Computed values

DD-PBE0 on HSE06 geometries run on diamond cubic silicon (space group Fd3̄m, no. 227), substitutional Mg dopant, charge -1, spin 1/2, about C3v symmetry, nucleus: Si with 4 Si at 2.35 to 2.36 Å, 3.65 Å from the atom with the most spin, mean of 3 alike finished: ∫(ρ↑ − ρ↓) dV over the atom's Voronoi cell = 0.035 electrons